First-principles data

Calculations on Zn_3/SiO2(101) (α-cristobalite, 2.4 OSiMe3 nm⁻², 2.4 OH nm⁻²) (lowest form found, unreacted with the surface) with rev-vdW-DF2 (remark: the same calculation in r2SCAN+rVV10 missed its lab check; an atom lies within the surface; includes the cost of raising sunken adatoms to the surface) yield a per-atom dissociation energy of the supported cluster into isolated adatoms of 0.02 eV.
Calculations on Co 6-atom cluster supported on TiN(111) with a complete NH layer occupying the next layer of N sites (lowest form found, unreacted with the surface) with r²SCAN+rVV10 (remark: this method missed its lab check; the intact adatom is only metastable; rests on an intact structure that is metastable against reacting with the surface; an idealized termination) yield a per-atom dissociation energy of the supported cluster into isolated adatoms of -0.04 eV and a binding energy of one atom to the rest of the adsorbed cluster, relative to an isolated adatom (positive if bound) of -0.21 eV.
With r²SCAN+rVV10, we obtain for Ru_4 cluster supported on a MoTe2 monolayer (lowest form found, unreacted with the surface) (remark: this method missed its lab check; an atom lies within the surface; includes the cost of raising sunken adatoms to the surface; rests on an intact structure that is metastable against reacting with the surface) a per-atom dissociation energy of the supported cluster into isolated adatoms of -0.35 eV and a binding energy of one atom to the rest of the adsorbed cluster, relative to an isolated adatom (positive if bound) of 0.82 eV.
With DFT-PBEsol, we obtain for Mn_6 cluster on the clean TiC(100) surface (lowest form found, unreacted with the surface) (remark: the same calculation in r2SCAN+rVV10 missed its lab check) a per-atom dissociation energy of the supported cluster into isolated adatoms of 1.09 eV, a binding energy of one atom to the rest of the adsorbed cluster, relative to an isolated adatom (positive if bound) of 1.33 eV, a per-atom atomisation energy of the adsorbed cluster into gas-phase atoms, leaving the clean slab of 3.56 eV, an E_4 + E_2 − EN (adsorbed clusters, N the total number of atoms) of 1.40 eV and an E_3 + E_3 − EN (adsorbed clusters, N the total number of atoms) of 2.23 eV.
With HSE06+D3(BJ)//r²SCAN+rVV10, we obtain for a 4-atom Co cluster on bare Si(100), with buckled dimers (p(2×2)) (lowest form found, unreacted with the surface) (remark: the same calculation in r2SCAN+rVV10 missed its lab check; an atom lies within the surface; the intact adatom is only metastable; rests on an intact structure that is metastable against reacting with the surface; its magnetic state differs between methods; the flat form isn't level) a per-atom dissociation energy of the supported cluster into isolated adatoms of 1.00 eV.